Mg<sub>2</sub>FePd<sub>9</sub> intermetallic (P4/mmm), neutral Mg on the Pd site (site 3 of 4), 48 atoms per supercell; DFT (PBEsol); electronic DOS in a window of about ±0.4 eV centered on the Fermi energy: 0.809 states/eV per atom; spin polarization near the Fermi level: -12.37 %; largest local magnetic moment (spin contribution): 3.224 Bohr magnetons
Ca<sub>3</sub>Pd<sub>4</sub>Al<sub>4</sub> intermetallic (I-42m), Pt incorporated on the Pd sublattice, 1-in-12 replacement; DFT-LDA; electronic DOS in a window of about ±0.4 eV centered on the Fermi energy: 0.479 states/eV per atom
Li<sub>4</sub>BaBi<sub>2</sub> intermetallic (R-3m), (10-10) surface plane, 7.0-Å-thick slab; DFT (PBEsol) (remark: doubtful: the gap is so narrow that the bands may be crossed or inverted); calculated smallest valence-to-conduction band gap at the same k-point: 0.060 eV
La<sub>3</sub>Pd<sub>2</sub>Si<sub>2</sub>N<sub>3</sub> (I4/mmm), (100) surface plane, 7.7-Å-thick slab; r2SCAN meta-GGA; electronic DOS in a window of about ±0.2 eV centered on the Fermi energy: 0.480 states/eV per atom
Ga<sub>4</sub>TeSe<sub>3</sub> (Pmn2<sub>1</sub>), neutral missing Te atom, 32 atoms per supercell; TM; calculated largest spacing between adjacent energy levels near the Fermi level: 0.350 eV; calculated E<sub>LUMO</sub> − E<sub>HOMO</sub>: 0.350 eV
RbSr<sub>2</sub>BiO<sub>5</sub> (rubidium strontium bismuth oxide) (Immm), F incorporated on the O sublattice (6-fold site), 1-in-20 replacement; r2SCAN meta-GGA; a-axis length: 4.291 angstrom; lattice constant b: 6.338 angstrom; cell length c: 11.65 angstrom; avg. dopant–NN distance (2 neighbors): 2.224 angstrom; relative change in mean atomic volume: 2.114 %
CsBr<sub>2</sub> (cesium bromide) (I4/mmm), (110) surface plane, 6.9-Å-thick slab; DFT (PBEsol); E<sub>vac</sub> − E<sub>CBM</sub>: 3.43 eV
Cr<sub>6</sub>Rh<sub>5</sub>Pt intermetallic (Immm); v2-sregTM (remark: doubtful: the cells may be in different spin or electronic states, so their differences needn't come from the stated change); total magnetic moment per atom: 0.20 Bohr magnetons per atom
Pt2PdSe6 (P-31m); MN15-L; electronic DOS in a window of about ±0.4 eV centered on the Fermi energy: 0.253 states/eV per atom
Zn2ZrGe2 (Cmcm); MS-B86bl; calculated bandgap energy: 0.00 eV
ZrTaCo2Ni2 (Imm2); PET-OMat-S (machine-learned potential); bulk elastic modulus: 190 GPa
Cs<sub>2</sub>MgSnTe<sub>4</sub> (cesium magnesium tin telluride) (I-42m), (100) surface plane, 13.6-Å-thick slab; HSE06 hybrid DFT; average nearest-neighbor distance: 3.021 angstrom; distance between the top and bottom atomic planes of the slab: 12.21 angstrom; closest atom–atom distance: 2.751 angstrom
Ni<sub>5</sub>Ge<sub>2</sub> (nickel germanide) (Cccm), neutral Ni on the Ge site, supercell size: 28 atoms, chemical potential limit: Ni-rich; DFT (PBEsol); defect formation enthalpy ΔH<sub>f</sub>: 0.45 eV
Ga<sub>7</sub>P<sub>2</sub>As<sub>5</sub> (Cm), neutral missing As atom (site 5 of 5), 28-atom host supercell, chemical potentials taken from the elemental phases; DFT-LDA (remark: doubtful: it includes the strain energy of another functional's geometry); defect formation enthalpy ΔH<sub>f</sub>: 3.44 eV
Ga<sub>2</sub>Al<sub>2</sub>PAs<sub>3</sub> (Amm2); r2SCAN meta-GGA; a-axis length: 3.978 angstrom; lattice constant b: 7.951 angstrom; cell length c: 11.23 angstrom
Ti<sub>5</sub>Pd intermetallic (Cmmm), (100) surface plane, 4.4-Å-thick slab; r2SCAN meta-GGA; electronic DOS in a window of about ±0.2 eV centered on the Fermi energy: 1.870 states/eV per atom